Within DFT (r2SCAN), vacancy-compensated Tb-doped Pca2₁ HfO2, Tb on 6.25% of cation sites and vacancies on 1.56% of O sites (zero external stress, single Hf30Tb2O63 SQS cell, concerted ferroelectric switching by O migration across the cation layers via Pbcm) (remark: the same calculation in r2SCAN+rVV10 missed its lab check; real films switch at far lower fields) is found to have an intrinsic Ec from the steepest slope of the path (forward) of 19.2 MV/cm and an Ec (intrinsic, max. path slope, backward) of 19.0 MV/cm.

Dissolved Ni in HfC [Fm-3m] (rich limits set by the pure elements or spontaneous vacancies, ignoring other compounds) was studied in DFT (r2SCAN) (remark: this method missed its lab check; this route is in doubt), where its Hf-rich equilibrium activation enthalpy of diffusion via V_Hf, with its most stable site as the zero of energy equals 13.80 eV and its activation energy for Hf-vacancy-mediated diffusion at equilibrium under C-rich conditions, referenced to the most stable site equals 9.47 eV.

orthorhombic antipolar Hf0.5Zr0.5O2 (space group No. 61, Pbca) containing silver on 6.25% of its cation sites and charge-balancing oxygen vacancies on 4.69% of its O sites (unstressed, disorder represented by a single Hf15Zr15Ag2O61 quasirandom cell) was studied in DFT (r2SCAN) (remark: not checked against measurements), where its shortest cell edge in the pseudocubic setting equals 5.018 Å, its intermediate pseudocubic lattice parameter equals 5.127 Å and its largest pseudocubic lattice parameter equals 5.249 Å.

An O atom (bonded to 4 In; to 3 In without the defect; 3.57 Å from the defect) at interstitial H (charge -1; as H on metal; nearest metals In at 1.8 Å, In at 2.1 Å, In at 2.3 Å, In at 2.8 Å and In at 3.5 Å) in amorphous In-Ga oxide (In:Ga = 3:1) was studied in DFT (r2SCAN) (remark: such values missed their lab check; a learned potential made the glass; usually not the lowest form at this charge), where its NQCC C_Q for ¹⁷O equals 2.60 MHz and its ηQ equals 0.16.

A Zn atom (neighbours O at 1.93, 1.96 and 1.99 Å; H at 1.63 Å; nearest metal In at 3.12 Å; 1.63 Å from the defect) at an O vacancy holding two H (charge +2; as one H on metal and a hydroxyl; the missing O was bonded to 1 In, 1 Ga and 1 Zn; nearest metals Zn at 1.9 Å, Ga at 1.9 Å, In at 2.3 Å, Ga at 3.3 Å and In at 3.7 Å) in amorphous mixed oxide of indium, gallium and zinc in the atomic proportions 3:2:1 was studied in LAK on r2SCAN geometries (remark: such values missed their lab check; a learned potential made the glass), where its electric quadrupole interaction constant C_Q(⁶⁷Zn) equals 15.5 MHz and its ηQ equals 0.63.

the reaction Ti(N(CH3)2)2Cl2* + H* → Ti(N(CH3)2)Cl2* + HN(CH3)2* on Si-terminated C54-TiSi2(111) precovered with 13.9 H per nm² (supercell area of 1.36 nm²) was studied in RPBE//rev-vdW-DF2 (remark: the surface itself rearranges; the layer rearranges into a higher form than its reference, and a lower one may exist; may include a further rebuilding of the surface; the barrier may be too low, as DFT didn't follow the whole path; DFT didn't follow the whole path), where its E_act vs. separately adsorbed reactants equals 2.24 eV.

Within PBEsol on rescaled r2SCAN geometries, B trapped at a vacancy of Ru in Ru2Al3 [I4/mmm] (B next to 4 Ru and 1 Al, one Al atom moved from its own site to a site of Ru, including the vacancy's formation, B taken from α-rhombohedral B, removed Ru referred to the pure element) (remark: not checked against measurements) is found to have a heat of solution without zero-point correction of 2.10 eV.

A F–Ga defect pair (FO–GaHf) in HZO [Pc, monoclinic] (polar orthorhombic phase, Hf and Zr in alternate (001) planes, charge +1, spin 1/2, on the O site with 2 Hf and 1 Zr at a mean 2.11 Å, about C1 symmetry, nucleus: Zr with 7 O at 2.02 to 2.37 Å, 2.37 Å from the atom with the most spin) was studied in hybrid DFT (HSE06) (remark: a lower, rearranged state exists; the isotropic part is numerically unsure by about 3 MHz; the isotropic part lacks core polarization), where its ⁹¹Zr Fermi contact term A_iso equals 8.39 MHz.

Within optB88-vdW//rev-vdW-DF2, the surface reaction Si3H8* + Br* ⟶ SiH3SiH2SiH2* + HBr* over Si-terminated NbSi2(10-12) with 6.5 nm⁻² of preadsorbed Br (supercell area of 1.53 nm²) (remark: the same calculation in rev-vdW-DF2 missed its lab check on clean surfaces' barriers; the surface itself rearranges; an adsorbed state may be short-lived; the layer rearranges into a higher form than its reference, and a lower one may exist; only an estimate, as no saddle converged) is found to have an E_act vs. separately adsorbed reactants of 2.27 eV and a transition-state energy relative to the separately adsorbed products of 1.62 eV.

Within LAK on r2SCAN geometries, an O atom (bonded to 1 In and 2 Zn at 1.85 to 2.06 Å) in amorphous mixed oxide of indium, gallium and zinc in the atomic proportions 2:1:3 (defect-free quenched configuration #6) (remark: such values missed their lab check; a learned potential made the glass) is found to have a NQCC C_Q for ¹⁷O of 4.66 MHz.

The reaction O-H* + O-Ta(NtBu)(NEt2)2* → (O)2Ta(NtBu)(NEt2)* + HNEt2 (later ligand exchange; following O-H* + Ta(NtBu)(NEt2)3 → O-Ta(NtBu)(NEt2)2* + HNEt2; the grafted Ta is bonded to two O and one OH of the surface) on hydroxylated m-HfO2(001) surface with 7.6 nm⁻² of bridging OH (cell area 1.06 nm²) was studied in HSE06-D3(BJ)//r2SCAN+rVV10, where its computed band gap of the thin slab before the reaction step (surface states included) equals 4.33 eV, its ε_HOMO of the starting slab relative to the vacuum level equals -5.83 eV, its E_LUMO of the slab vs. vacuum (before the step) equals -1.50 eV, its computed band gap Eg of the thin slab with surface states at the transition-state geometry equals 4.13 eV, its computed gap between the highest occupied and lowest unoccupied levels of the reacted thin slab (surface states included, any gaseous product removed) equals 4.00 eV and its energy of the slab's highest occupied state with respect to vacuum after reaction and desorption of any gaseous byproduct equals -5.79 eV.

Within r2SCAN with half a core hole, an O atom (neighbours Ga at 1.86 Å (which has 4 O), Ga at 1.91 Å (4 O), Ga at 2.06 Å (5 O); 1.6 Å from the defect) at an O vacancy (charge +2; the missing O was bonded to 2 Ga and 1 Zn; nearest metals Ga at 2.0 Å, Ga at 2.1 Å, Zn at 2.5 Å, Ga at 3.6 Å and Zn at 3.7 Å) in amorphous Ga-Zn-O with Ga:Zn = 5:1 (1 eV smearing, energy calibration from the experimental ZnO peak position) (remark: such values missed their lab check; a learned potential made the glass) is found to have a photon energy at which the O K-edge absorption cross section first reaches 0.25 Mb of 532.57 eV, an O K-edge XAS centroid (528–548 eV) of 538.92 eV, an O K-edge XAS peak position (1st of 4 peaks) of 534.8 eV, an absorption peak position E_peak at the O K edge (peak 2 of 4) of 538.8 eV, an O K-edge absorption peak energy (3rd of 4 peaks) of 540.4 eV and a 4th peak energy in O K-XANES (of 4 peaks) of 545.5 eV.